Calculated properties

Task: estimate the DFT-HSE06 result for Rh replacing In in zinc-blende InP (net spin 1 μB at charge +1 and 2 μB at charge 0) (remark: the spin is unsure; from an extrapolated curve; such barriers missed their lab check, and real ones can be far lower).
Answer: classical barrier for electron capture at charge state +1 (configuration-coordinate diagram) 0.53 eV and classical hole capture barrier at charge 0 from the configuration coordinate diagram 0.16 eV

Task: estimate the DFT-r2SCAN result for the B–N complex (B_Si–N_Si) in c-Si (net spin 0 μB at charge 0 and 1 μB at charge -1) (remark: from an extrapolated curve; such barriers missed their lab check, and real ones can be far lower).
Answer: classical hole capture barrier at charge -1 from the configuration coordinate diagram 0.99 eV

Task: estimate the HISS result for the N–Zn complex (N_O–Zn_Ga) in ZnGaInO₄ [P2/m, no. 10] (with its cations ordered, on the O site with 2 Ga + 2 Zn neighbours at a mean 2.03 Å, net spin 1 μB at charge -1 and 0 μB at charge -2) (remark: the pair isn't bound at some charges; such barriers missed their lab check, and real ones can be far lower).
Answer: classical barrier for electron capture at charge state -1 (configuration-coordinate diagram) 0.10 eV, Marcus barrier for electron capture in charge state -1 0.08 eV, classical hole capture barrier at charge -2 from the configuration coordinate diagram 1.75 eV and nonradiative hole capture barrier in the Marcus approximation, charge state -2 before capture 0.71 eV

Task: estimate the DD-r2SCAN result for Ag replacing In in bixbyite In₂O₃ (on the In site with 6 O neighbours at a mean 2.18 Å, net spin 0 μB at charge +2 and 1 μB at charge +1) (remark: a lower electronic state was found; from an extrapolated curve; such barriers missed their lab check, and real ones can be far lower).
Answer: classical barrier for electron capture at charge state +2 (configuration-coordinate diagram) 1.02 eV

Q: What does DFT-r2SCAN give for Tc replacing Al in alpha-Al₂O₃ [R3̄c, no. 167] (net spin 1 μB at charge +3 and 2 μB at charge +2) (remark: one charge would lose its carrier to a band; such barriers missed their lab check, and real ones can be far lower)?
A: The classical hole capture barrier at charge +2 from the configuration coordinate diagram is 0.31 eV.

Task: estimate the DFT-HSE06 result for a gallium–nitrogen divacancy (V_Ga–V_N) in α-GaN (net spin 2 μB at charge +2 and 1 μB at charge +1) (remark: the carrier moves to other atoms on the way, and a lower barrier may exist; the carrier changes its orbital on the way; such barriers missed their lab check, and real ones can be far lower).
Answer: classical hole capture barrier at charge +1 from the configuration coordinate diagram 0.08 eV and nonradiative hole capture barrier in the Marcus approximation, charge state +1 before capture 0.03 eV

Q: What does DFT-r2SCAN give for Au on Ti's site in rutile TiO2 [P42/mnm] (net spin 0 μB at charge +1 and 1 μB at charge 0) (remark: one charge is never the lowest (negative U); depends on the cell's size; a lower state was found; from an extrapolated curve; such barriers missed their lab check, and real ones can be far lower)?
A: The classical barrier for electron capture at charge state +1 (configuration-coordinate diagram) is 0.02 eV.

Q: What does DD-r2SCAN give for Sr on Zr's site in monoclinic ZrO2 [P21/c] (net spin 0 μB at charge 0 and 1 μB at charge -1, in a metastable form at charge 0) (remark: a lower electronic state was found; one charge is never the lowest (negative U); the host also self-traps holes; such barriers missed their lab check, and real ones can be far lower)?
A: The classical hole capture barrier at charge -1 from the configuration coordinate diagram is 0.19 eV.

Q: What does DD-r2SCAN give for Fe replacing Al in rhombohedral perovskite AlLaO₃ (net spin 4 μB at charge +1 and 5 μB at charge 0) (remark: the carrier changes its orbital on the way; from an extrapolated curve; such barriers missed their lab check, and real ones can be far lower)?
A: The classical hole capture barrier at charge 0 from the configuration coordinate diagram is 0.00 eV.

Task: estimate the DD-r2SCAN result for interstitial Ta in beta-Si3N4 [P63/m] (net spin 0 μB at charge -1 and 1 μB at charge -2, in a metastable form at charge -1) (remark: one charge is never the lowest (negative U); a lower electronic state was found; the same atoms are lower as another defect; such barriers missed their lab check, and real ones can be far lower).
Answer: classical barrier for electron capture at charge state -1 (configuration-coordinate diagram) 1.56 eV and Marcus barrier for electron capture in charge state -1 1.41 eV

Task: estimate the DFT-r2SCAN result for the W–vacancy complex (W_Hf–V_Hf) in m-HfO₂ (net spin 1 μB at charge -1 and 0 μB at charge -2) (remark: one charge is never the lowest (negative U); such barriers missed their lab check, and real ones can be far lower).
Answer: classical barrier for electron capture at charge state -1 (configuration-coordinate diagram) 1.20 eV

Task: estimate the DFT-HSE06 result for Hf replacing Al in w-AlN (net spin 1 μB at charge 0 and 2 μB at charge -1) (remark: the spin is unsure; such barriers missed their lab check, and real ones can be far lower).
Answer: classical barrier for electron capture at charge state 0 (configuration-coordinate diagram) 0.15 eV and Marcus barrier for electron capture in charge state 0 0.14 eV

Task: estimate the DFT-HSE06 result for Co replacing Y in cubic Y₂O₃ [Ia3̄, no. 206] (on the Y site with 6 O neighbours at a mean 2.28 Å, net spin 3 μB at charge -1 and 2 μB at charge -2, in a metastable form at charge -1) (remark: a real capture probably passes through an excited state; one vibration describes it poorly; such barriers missed their lab check, and real ones can be far lower).
Answer: classical barrier for electron capture at charge state -1 (configuration-coordinate diagram) 0.18 eV and Marcus barrier for electron capture in charge state -1 0.11 eV

Q: What does HISS give for Ge on Si's site next to Mg on Si's site in 4H-SiC [P63mc] (on the hexagonal site of Si and the quasi-cubic site of Si, net spin 3 μB at charge +1 and 2 μB at charge 0) (remark: the pair isn't bound at some charges; such barriers missed their lab check, and real ones can be far lower)?
A: The classical hole capture barrier at charge 0 from the configuration coordinate diagram is 0.02 eV and the nonradiative hole capture barrier in the Marcus approximation, charge state 0 before capture is 0.01 eV.

Task: estimate the DFT-r2SCAN result for Cl on Te's site in ZnTe [F-43m] (net spin 1 μB at charge 0 and 0 μB at charge -1) (remark: one charge is never the lowest (negative U); one vibration describes it poorly; from an extrapolated curve; such barriers missed their lab check, and real ones can be far lower).
Answer: classical hole capture barrier at charge -1 from the configuration coordinate diagram 0.35 eV

Q: What does DFT-r2SCAN give for interstitial Ru in ZB GaAs (net spin 1 μB at charge +1 and 2 μB at charge 0) (remark: the carrier changes its orbital on the way; such barriers missed their lab check, and real ones can be far lower)?
A: The classical barrier for electron capture at charge state +1 (configuration-coordinate diagram) is 0.42 eV, the Marcus barrier for electron capture in charge state +1 is 0.33 eV and the nonradiative hole capture barrier in the Marcus approximation, charge state 0 before capture is 0.08 eV.

Q: What does HISS give for Co on Mg's site in MgO [Fm-3m] (net spin 1 μB at charge +2 and 0 μB at charge +1) (remark: the spin is unsure; such barriers missed their lab check, and real ones can be far lower)?
A: The classical hole capture barrier at charge +1 from the configuration coordinate diagram is 0.03 eV and the nonradiative hole capture barrier in the Marcus approximation, charge state +1 before capture is 0.03 eV.

Task: estimate the DFT-r2SCAN result for Ta replacing Ga in CuAu-I ordered GaInAs₂ (net spin 0 μB at charge +2 and 1 μB at charge +1) (remark: such barriers missed their lab check, and real ones can be far lower).
Answer: classical barrier for electron capture at charge state +2 (configuration-coordinate diagram) 0.07 eV, Marcus barrier for electron capture in charge state +2 0.07 eV, classical hole capture barrier at charge +1 from the configuration coordinate diagram 0.02 eV and nonradiative hole capture barrier in the Marcus approximation, charge state +1 before capture 0.02 eV

Task: estimate the HISS result for Pd on Ga's site in zinc-blende GaP [F-43m] (net spin 2 μB at charge +1 and 3 μB at charge 0) (remark: the spin is unsure; from an extrapolated curve; such barriers missed their lab check, and real ones can be far lower).
Answer: classical hole capture barrier at charge 0 from the configuration coordinate diagram 0.00 eV

Q: What does HISS give for the Ge–vacancy complex (Ge_Si–V_O) in alpha-quartz SiO₂ (net spin 0 μB at charge 0 and 1 μB at charge -1) (remark: the same atoms are lower as another defect; such barriers missed their lab check, and real ones can be far lower)?
A: The classical barrier for electron capture at charge state 0 (configuration-coordinate diagram) is 0.15 eV.

Task: estimate the DD-r2SCAN result for Mo replacing Sn in rutile SnO₂ (net spin 0 μB at charge +2 and 1 μB at charge +1) (remark: such barriers missed their lab check, and real ones can be far lower).
Answer: classical barrier for electron capture at charge state +2 (configuration-coordinate diagram) 0.56 eV, Marcus barrier for electron capture in charge state +2 0.58 eV, classical hole capture barrier at charge +1 from the configuration coordinate diagram 0.13 eV and nonradiative hole capture barrier in the Marcus approximation, charge state +1 before capture 0.11 eV

Q: What does DFT-HSE06 give for Mg replacing Ti in antiferrodistortive TiSrO₃ (net spin 0 μB at charge 0 and 1 μB at charge -1, in a metastable form at charge -1) (remark: one charge is never the lowest (negative U); one vibration describes it poorly; depends on the cell's size; may include a distortion of the host itself; from an extrapolated curve; such barriers missed their lab check, and real ones can be far lower)?
A: The classical barrier for electron capture at charge state 0 (configuration-coordinate diagram) is 0.29 eV, the Marcus barrier for electron capture in charge state 0 is 0.20 eV, the classical hole capture barrier at charge -1 from the configuration coordinate diagram is 0.57 eV and the nonradiative hole capture barrier in the Marcus approximation, charge state -1 before capture is 0.58 eV.

Q: What does DFT-r2SCAN give for Ga on Hf's site next to a vacancy of O in HfZrO4 [Pc] (on the O site with 2 Hf + 1 Zr neighbours at a mean 2.11 Å, net spin 0 μB at charge +1 and 1 μB at charge 0, in a metastable form at charge +1) (remark: one charge is never the lowest (negative U); the host also self-traps holes; such barriers missed their lab check, and real ones can be far lower)?
A: The classical hole capture barrier at charge 0 from the configuration coordinate diagram is 0.72 eV and the nonradiative hole capture barrier in the Marcus approximation, charge state 0 before capture is 0.83 eV.

Task: estimate the DD-r2SCAN result for Ta on Cd's site in zinc-blende CdTe [F-43m] (net spin 1 μB at charge +2 and 2 μB at charge +1) (remark: such barriers missed their lab check, and real ones can be far lower).
Answer: classical barrier for electron capture at charge state +2 (configuration-coordinate diagram) 0.97 eV, Marcus barrier for electron capture in charge state +2 1.04 eV, classical hole capture barrier at charge +1 from the configuration coordinate diagram 0.08 eV and nonradiative hole capture barrier in the Marcus approximation, charge state +1 before capture 0.07 eV